DFT results

[HSE06@PBE] Mg1 Se2 Zn1 in P3m1, +4.5% strain applied along the [0001] axis: calculated minimum direct band gap = 2.428 eV
[GW (G₀W₀@PBEsol)] Ba2 F8 Ge1 in C2/m: calculated minimum direct band gap = 9.121 eV
[AM05] Mg3 Se2 Sn1 Te2 in R3m, (112̄0)-plane biaxial strain: -1.2%: calculated minimum direct band gap = 1.242 eV
[MACE-MPA-0 (machine-learned potential)] Hf2 O5 Pr2 S2 in I4/mmm: atomic volume = 17.7 Å^3/atom
[MACE-MPA-0 (machine-learned potential)] V2GaC in P63/mmc, -2.4% biaxial strain in the (10-10) plane: energy difference ΔE with respect to the unstrained lattice = 13.70 meV per atom, average in-plane stress (σ_xx + σ_yy)/2 (tensile > 0) = -7.810 GPa
[HSE12s] Cu1 Se2 Y1 in C2/m (remark: doubtful): electron effective mass m* = 0.77 mₑ
[GGA-PBEsol] Pd1 Ta6 V2 in Immm, +1.5% strain applied along the [010] axis: mean density of states in a window of roughly ±0.2 eV centred on E_F = 0.901 states/eV per atom, energy difference ΔE with respect to the unstrained lattice = 2.317 meV per atom, stress along the uniaxial loading direction (positive for tension) = 2.801 GPa
[r²SCAN+rVV10] O6 Ti1 W2 in P6̄m2: mean density of states in a window of roughly ±0.2 eV centred on E_F = 0.200 states/eV per atom
[PET-OMat-S+D3(BJ) (machine-learned potential)] S1 Sb1 in P3̄m1, (0001)-plane biaxial strain: -0.5%: atomic volume = 24.9 Å^3/atom
[optB88-vdW] ZnInGeAs3 in Cm, +3% biaxial strain in the (001) plane, other dimensions held: calculated energy gap = 0.00 eV
[r2SCAN meta-GGA] Ge1 Pd2 S6 in C2/m: calculated minimum direct band gap = 0.957 eV
[GGA-PBEsol] anatase-type SnO₂ in I4₁/amd: calculated energy gap = 1.49 eV [experimental value: SnO2 (rutile, P42/mnm): band gap = 3.7 eV]
[GGA-PBEsol] Fe1 Hg1 Pt6 in P4/mmm: magnetization M = 0.52 μB/atom
[HSE06 hybrid DFT] Mg1 Mn2 Nb1 O6 in P1: G_H = 65.61 GPa, VRH Young's modulus = 172.4 GPa, maximum atom-resolved spin moment = 4.338 Bohr magnetons, isotropic Poisson ratio (VRH) = 0.314, polycrystalline longitudinal elastic wave velocity v_l = 7.033 km/s, v_t (polycrystal) = 3.662 km/s
[HSE06+D3] CO2-III in Cmce, +1.5% biaxial strain in the (010) plane: calculated minimum direct band gap = 8.753 eV, energy difference ΔE with respect to the unstrained lattice = -0.075 meV per atom, average in-plane stress (σ_xx + σ_yy)/2 (tensile > 0) = 0.209 GPa
[DD-RSH-CAM] oxide argyrodite Li₆PO₅Br: calculated minimum direct band gap = 9.060 eV